Task: estimate the rev-vdW-DF2 result for the reaction Mo(PhEt)* → Mo* + PhEt* on Mo(110) (PhEt: ethylbenzene).
Answer: d(Mo–C) at the transition state for the bond being cleaved 3.21 Å, magnitude of the imaginary frequency at the transition state in the rigid-slab approximation 50 cm^-1, total net Bader charge of the adsorbed species in the TS geometry -1.13 e and ZPE correction to the forward barrier -0.01 eV